Calculated properties

Calculations on W on Si's site in 3C-SiC (F-43m) (charge +2) with HSE06 (remark: from a small supercell, whose images affect the defect strongly) yield a distance from W to C (the 4 nearest C) of 1.95 Å and a stretching force constant between W and C (the 4 nearest C) of 20.3 eV/Å².